{"formula": "ZrCrP", "sg": "I4/mmm, No. 139", "xc": "r²SCAN", "imaginary part of the interband dielectric function at 3 eV": 15, "imaginary part of the interband dielectric function at 5 eV": 12}
{"formula": "γ-B", "measured": "B (phase not stated): refractive index 3.2 (at 1000 nm), refractive index 3.4", "xc": "r2SCAN shifted to the HSE06 gap", "refractive index n_a at 589 nm": 3.10, "real part of the refractive index for E ∥ b at 589 nm": 3.29, "refractive index along the c axis at 589 nm": 4.43}
{"formula": "KNF5", "sg": "C2/m, No. 12", "xc": "r2SCAN+rVV10", "enthalpy of formation [eV/atom]": -1.2}
{"formula": "Hf4IrPd3", "sg": "Pm, No. 6", "xc": "r²SCAN", "enthalpy of formation [eV/atom]": -0.8}
{"formula": "C17H18N4S", "sg": "P-1, No. 2", "xc": "r2SCAN with spin–orbit coupling", "r2SCAN band gap with spin-orbit coupling [eV]": 2.51}
{"formula": "CuCoS4", "sg": "P2/m, No. 10", "xc": "r²SCAN", "maximum ρλ over the transport axes [×10⁻¹⁶ Ω m²]": 20.5, "spin polarisation of the current [%]": 54}
{"formula": "Bi2MgNiO6", "sg": "P2_1/c, No. 14", "xc": "r2SCAN+U", "maximum ρλ over the transport axes [×10⁻¹⁶ Ω m²]": 670}
{"formula": "BaGaWO5", "sg": "C2/c, No. 15", "xc": "r2SCAN+U", "electron effective mass m* [m₀]": 2.80}